Task: estimate the r2SCAN+rVV10 result for the band of the torsion of OH bonded to Si (one mode per cell) at the reacting site before the step Hf-O-H* + SiCl4 → Hf-O-SiCl3* + HCl (earlier: HfCl4 binds at O-H and loses Cl as HCl, then H2O replaces the grafted group's Cl with OH, releasing HCl (three times)) on Q³ α-cristobalite SiO$_{2}$(101) surface (4.9 SiOH nm⁻²) (slab model with a cell area of 1.6 nm²) (remark: not checked against measurements).
Answer: IR intensity per cell with the field normal to the surface 24 km/mol